Simulation summary

According to r²SCAN with semicore states, an O atom (bonded to 1 In and 2 Ga at 1.82 to 2.20 Å) in low-density a-InGaZnO4 (ρ = 5.53 g/cm³) (sample 1, generated by quenching, no defect introduced) (remark: such values missed their lab check; a learned potential made the glass) has a quadrupole coupling C_Q of ¹⁷O of 6.35 MHz.